## bare diamond(001)-2×1, neutral S atom on C's site, A = 1.01 nm² per surface cell
r2SCAN+rVV10 results
remark: this method missed its lab check; a carrier lies partly on the slab's underside; its electronic state is in doubt; the reference's carrier lies at the surface, so it depends on that one's depth
segregation energy from layer 9 to the surface layer, negative if favorable: -10.22 eV
ΔE(9→3) between dimer rows, negative when favorable: -3.80 eV
E_seg(9→3), site below a dimer row, negative = favourable: -3.78 eV
energy of the atom in the fourth layer between the dimer rows relative to the ninth layer: -2.73 eV
segregation energy from layer 9 to layer 4 (beneath a dimer row), negative if favorable: -1.77 eV
segregation energy from layer 9 to layer 6, negative if favorable: -0.71 eV